DFT results

When an O atom (bonded to 3 In; 3.27 Å from the defect) at interstitial H (charge -1; as H on metal; nearest metals Zn at 1.6 Å, Ga at 2.0 Å, Zn at 3.0 Å, Zn at 3.1 Å and In at 3.2 Å) in amorphous InGaZnO$_4$ with a low mass density of 5.53 g cm⁻³ is calculated with HSE06 on r2SCAN geometries (remark: such values missed their lab check; a learned potential made the glass; usually not the lowest form at this charge), the quadrupole coupling C_Q of ¹⁷O is 4.06 MHz. We ran HSE06 ΔSCF on r2SCAN+rVV10 geometries on an O atom (in a molecule with no bond to the surface; bonded to H and C; donating an H bond to O) of intact adsorbed CF3COOH on amorphous SiO2 with 4.1 OH per nm² (coverage 0.69 per nm²) (remark: its lab check passed, but had no case like this; one small patch, and a learned potential made the glass; the surface is metastable, as it has a lower form) and found that its core-level O 1s binding energy (from the vacuum level of the adsorbate-free surface, calibrated to one measured line) is 540.13 eV and its core-level O 1s binding-energy shift (relative to the substrate's own line) is 1.96 eV. When an isolated pair of neutral Ge and Se atoms (lowest electronic state found, relative to the separate atoms) is calculated with scalar-relativistic r2SCAN (remark: not checked against measurements), the interaction energy (1.2 Å apart) is 45.16 eV, the interaction energy (1.3 Å apart) is 27.52 eV, the interaction energy (1.4 Å apart) is 15.69 eV, the interaction energy (1.5 Å apart) is 7.752 eV, the interaction energy (1.6 Å apart) is 2.489 eV and the interaction energy (1.8 Å apart) is -3.060 eV. We ran HSE06 ΔSCF on r2SCAN geometries on indium on a lattice site paired with gallium on a lattice site in diamond cubic Si (charge 0, atom: Si with 3 Si at 2.32 to 2.36 Å and 1 In at 2.51 Å, 2.5 Å from the defect) (remark: such values missed their lab check; one k-point can split like atoms by about 0.3 eV; the frozen core may make Si's shifts 10 to 20% too large) and found that its core-level Si 2p binding-energy shift (relative to the perfect crystal) is -0.40 eV. We ran DFT (LDA) on (Y, Nb):ZrO$_2$, antipolar orthorhombic Pbca, Y/(all cations) = 3.12%, Nb/(all cations) = 3.12% (fully relaxed, single Zr$_{30}$YNbO$_{64}$ SQS) (remark: not checked against measurements) and found that its theoretical band gap (counting any defect levels) is 3.2 eV. We ran r2SCAN+rVV10 on TiO$_2$ (structure type: anatase) (I41/amd phase under +1% (001) epitaxial strain, crystallographic axes of ideal anatase chosen so that a ≤ b) (remark: this method missed its lab check; r2SCAN+rVV10 missed a lab check of how strain shifts anatase's soft mode) and found that its soft-mode frequency along a is 214 cm-1, its soft-mode frequency along b is 214 cm-1, its soft-mode frequency along c is 348 cm-1, its soft-mode share of the ionic permittivity along a is 0.90, its soft-mode share of the ionic permittivity along b is 0.90 and its soft-mode share of the ionic permittivity along c is 1. We ran PBEsol on r2SCAN geometries on 1/6[11$\bar{2}$](111) slip in Al$_3$Sc [Pm$\bar{3}$m, #221] (2.38 Å between the planes across the cut, both in-plane directions shortened by 2%) (remark: not checked against measurements) and found that its unstable stacking fault energy (relaxed only along the normal) is 574 mJ/m² and its fault energy after the whole slip (relaxed only along the normal) is 524 mJ/m². When GaEt3 adsorbed on bare Si0.5Ge0.5(100), with buckled dimers (p(2×2)) (coverage 0.82 per nm², reacted: split into GaC4H10 (on Ge) and C2H5 (on Si), 1 Ga-C bond opened) is calculated with ωB97M-V//r2SCAN+rVV10 (remark: the same calculation in r2SCAN+rVV10 missed its lab check; one random arrangement of the alloy; other products may be lower), the reactive adsorption energy from the gas (negative if exothermic) is -3.08 eV. We ran DFT (LDA) on tetragonal (P42/nmc) ZrO2 with Ti on 6.25% of the cation sites (clamped to the polar phase's (111) plane at 0% biaxial strain, in its own lowest orientation, one quasi-random Zr30Ti2O64 cell) (remark: not checked against measurements) and found that its mean optical permittivity is 5.65. When the gas-phase dissociative ionization e⁻ + Zr(MeCp)2Me(OMe) → Zr(MeCp)2(OMe) + CH3⁺ + 2 e⁻ is calculated with PBE0-D3(BJ)//ωB97X-D3(BJ) (remark: not checked against measurements), the thermochemical threshold energy at 0 K is 12.40 eV. We ran HISS on interstitial H in amorphous In-Ga oxide (In:Ga = 2:1) (180-atom sample no. 2) (remark: a learned potential made the glass; not checked against measurements) and found that its transition level below conduction band (+1/-1, between each charge's most stable site, counting only the hydride at -1) is -0.70 eV and its transition level below conduction band (+1/-1, between each charge's most stable site) is -0.55 eV. We ran rev-vdW-DF2 on the reaction Rh(CH3CH(CH2)CH3)F* → RhF* + CH3CH(CH2)CH3* on Al/Rh-terminated RhAl(110) (remark: further bonds break past the saddle) and found that its Rh-C distance in the transition state (breaking bond) is 2.97 Å, its magnitude of the transition state's imaginary frequency (rigid slab) is 67 cm-1, its net Bader charge on the adsorbate in the transition state is -1.71 e and its zero-point correction to the forward barrier is -0.02 eV. We ran RPBE//rev-vdW-DF2 on BF$_3$ adsorbed on the W (110) facet (remark: the same calculation in rev-vdW-DF2 missed its lab check) and found that its adsorption energy (negative if bound) is 0.07 eV and its formation energy (against HF(g), BH3(g) and H2(g)) is -3.73 eV. When a pair of neutral Ar and Kr atoms in vacuum (pair energy minus the sum of the isolated-atom energies, lowest state found) is calculated with scalar-relativistic r2SCAN (remark: this method missed its lab check on noble gases' repulsion below 80 eV), the interaction energy (3 Å apart) is 0.184 eV, the interaction energy (3.25 Å apart) is 0.059 eV and the interaction energy (3.5 Å apart) is 0.012 eV. We ran r2SCAN on PBEsol geometries on a-Ta$_{36}$Al$_{54}$N$_{10}$ (amorphized by a melt-quench cycle) (remark: a learned potential made the glass) and found that its rough share of the projected density of states at the Fermi level (on Ta) is 86 %, its rough share of the projected density of states at the Fermi level (on Al) is 11 % and its rough share of the projected density of states at the Fermi level (on N) is 3 %. We ran hybrid DFT (HSE06) on interstitial H in zinc-blende GaP [F-43m] (in the lowest form on its migration path) (remark: not checked against measurements) and found that its lowest principal value of the elastic dipole (positive if it expands the crystal) (charge -1, Fermi level at the valence band top) is -0.2 eV, its middle principal value of the elastic dipole (positive if it expands the crystal) (charge -1, Fermi level at the valence band top) is 1.9 eV and its highest principal value of the elastic dipole (positive if it expands the crystal) (charge -1, Fermi level at the valence band top) is 1.9 eV. When gaseous MoO2(OMe)2 (name: dimethoxodioxomolybdenum) is calculated with B2GP-PLYP-D3(BJ)//ωB97X-D3(BJ) (remark: not checked against measurements; spin-contaminated), the vertical ionization energy is 10.84 eV. We ran RPBE//r2SCAN+rVV10 on the reaction H2O(g) → O(surface) + H2(g) on initially bare TiN(100), after adsorbing 1.4 O per nm² (0.71 nm² cell) (remark: not checked against measurements; a rebuilt layer, which a real surface needn't reach) and found that its mean reaction energy (from zero up to this coverage) is -0.53 eV. We ran RPBE on tetragonal SnP (remark: not checked against measurements) and found that its Fermi surface area summed over both spins is 23.5 Å⁻², its mean Fermi velocity is 13.0 ×10⁵ m/s and its density of states at the Fermi level is 0.274 states/(eV atom). When diffusion of H along the Σ9 (221)[1$\bar{1}$0] symmetric tilt grain boundary of fcc Rh is calculated with RPBE (remark: the same calculation in r2SCAN missed its lab check), the activation energy including any defect formation (along [1-10]) is 0.09 eV, the activation energy including any defect formation (along [11-4]) is 0.50 eV, the activation energy in the easiest direction minus the bulk's is -0.29 eV and the activation energy in the easiest direction minus the bulk's, plus the segregation energy is -0.56 eV. We ran binary-encounter-Bethe (BEB) theory on Hartree-Fock orbitals with an ωB97M-V threshold on gaseous VMe (name: methylvanadium) (remark: not checked against measurements; Hartree-Fock's electronic state may differ from DFT's) and found that its peak total electron-impact ionization cross section is 7.62 Å² and its electron energy at the peak of the ionization cross section is 64 eV. We ran CCSD(T)//PBE0-D3(BJ) on the gas-phase reaction W(CO)5(NMe3) → W(CO)4(NMe3) + CO and found that its bond dissociation enthalpy at 298 K is 160.8 kJ/mol. When an O atom (bonded to 1 Ga and 3 Zn; to 1 Ga and 2 Zn without the defect; 3.07 Å from the defect) at an O vacancy (charge +2; the missing O was bonded to 2 Ga and 2 Zn; nearest metals Ga at 2.1 Å, Zn at 2.4 Å, Zn at 2.8 Å, Ga at 3.0 Å and Zn at 3.4 Å) in gallium zinc oxide (amorphous, 1 Ga per 2 Zn) is calculated with LAK on r2SCAN geometries (remark: such values missed their lab check; a learned potential made the glass; includes a lasting rearrangement of the glass), the quadrupole coupling C_Q of ¹⁷O is 1.55 MHz. When Al–O bond cleavage in Al(OH)F(H$_2$O)-OAl(OH)$_2$(H$_2$O) (a cluster model of Al$_2$O$_3$) by OH⁻ in aqueous solution (3 additional explicit water molecules, 1 M etchant, hydrolysis) is calculated with LC-ωPBE-D3(BJ)/SMD//B3LYP-D4 (remark: this method missed its lab check; the metal has fewer neighbors than in many solids, so may react far more easily than its film; the metal may hold too few waters; ωB97M-V's barriers on metals are below measured ones; forms with a further bridge, which can be much lower, were left out), the Gibbs energy barrier at 25 °C (largest rise from the reactants or any minimum reached first) is 31.2 kJ/mol and the log10 of the Eyring rate per bond in s⁻¹ (25 °C, 1 mol/L of etchant) is 7.3. When gaseous Si(O)HBr (name: bromohydridooxosilicon) is calculated with ωB97M-V//ωB97X-D3(BJ), the Si 3p share of the extra electron's orbital in the relaxed anion is 35 %, the O 2p share of the extra electron's orbital in the relaxed anion is 20 %, the Si 3s share of the extra electron's orbital in the relaxed anion is 19 %, the Br 4p share of the extra electron's orbital in the relaxed anion is 10 %, the H 1s share of the extra electron's orbital in the relaxed anion is 8 % and the share of the extra electron's orbital in the relaxed anion that lies outside the free atoms' occupied shells is 7 %. We ran rev-vdW-DF2 on SiFN(CH$_3$)$_2$_ad → SiN(CH$_3$)$_2$_ad + F_ad on RhSi(011) (MnP-type, Si-terminated, axes b < a < c) and found that its Si-F distance in the transition state (breaking bond) is 2.06 Å, its magnitude of the transition state's imaginary frequency (rigid slab) is 103 cm-1, its net Bader charge on the adsorbate in the transition state is 0.12 e and its zero-point correction to the forward barrier is -0.05 eV. When the step from cyclo[CCHCH(O)CHCH]* and O* (initial state) to cyclo[CCCH(O)CHCH]* and OH* (final state) on the Ru(10$\bar{1}$1) facet is calculated with harmonic transition-state theory on RPBE//rev-vdW-DF2 (remark: the barrier may be too low, as DFT didn't follow the whole path), the log10 of the forward rate constant in s⁻¹ (200 °C, per site at unit coverages) is -4.9, the log10 of the forward rate constant in s⁻¹ (300 °C, per site at unit coverages) is -1.8, the log10 of the forward rate constant in s⁻¹ (400 °C, per site at unit coverages) is 0.5 and the log10 of the backward rate constant in s⁻¹ (300 °C, per site at unit coverages) is 6.2. When an oxygen interstitial defect paired with oxygen at the carbon position in 4H-SiC [P6$_3$mc, #186] (4H polytype, charge +2, Cs symmetry, atom: the defect's O nearest to C, with 1 C and 1 Si as neighbours) is calculated with DFT (r2SCAN), the single-atom (Einstein) wavenumber (stiffest axis, with all other atoms held) is 1000 cm-1, the single-atom (Einstein) wavenumber (middle axis, with all other atoms held) is 540 cm-1 and the single-atom (Einstein) wavenumber (softest axis, with all other atoms held) is 287 cm-1. We ran HSE06 on r2SCAN geometries on a Zn atom (bonded to 4 O; 3.23 Å from the defect) at an O vacancy holding one H (charge +1; as H on metal; the missing O was bonded to 3 Ga; nearest metals Ga at 1.7 Å, Ga at 2.7 Å, Zn at 3.2 Å, Ga at 3.3 Å and Zn at 3.5 Å) in amorphous In-Ga-Zn oxide (In:Ga:Zn = 1:2:1) (remark: such values missed their lab check; a learned potential made the glass) and found that its quadrupole coupling C_Q of ⁶⁷Zn is 25.6 MHz. We ran r2SCAN+rVV10 on the reaction Al-O + CH3OH → Al-OCH3 + H-O of one molecule with one Al-O bond in a-Al$_2$O$_3$ (one typical site: 1.81 Å bond, attacked Al with 4 O neighbors, leaving O with 4 Al neighbors, angles to the bond 105°, 106° and 109°) (remark: barely checked against measurements; a learned potential made the glass; other bonds change too; probably about 0.2 eV too low, to judge by coupled cluster on molecules; the search is unsure in glasses with a metal; includes the molecule's move from another atom, where it may react more easily; a higher saddle may lie on the way) and found that its activation barrier (from the molecule's lowest state beside the bond) is 1.46 eV. We ran PBEsol on r2SCAN+rVV10 geometries on the 180° polarization domain wall on (10$\bar{1}$0) in wurtzite-structure Al$_{0.833}$Mg$_{0.083}$Ti$_{0.083}$N (IDB* (zigzag) domain wall, one random supercell of 216 sites, no configurational averaging) (remark: not checked against measurements; the path didn't fully converge) and found that its mean barrier for the wall to move one step, held flat is 353 mJ/m². We ran r2SCAN+rVV10 on a neutral C atom on Ge's site in 2×1-reconstructed clean Ge(001) (lateral cell area of 1.28 nm²) (remark: this method missed its lab check) and found that its segregation energy from the ninth atomic layer to the sixth atomic layer (negative if favourable) is -0.07 eV.